RbCaH3 (Pm-3m) by r²SCAN → calculated density 2.32 g cm⁻³, energy above the lowest-energy combination of other phases 9 meV atom⁻¹, cohesive energy 2.46 eV atom⁻¹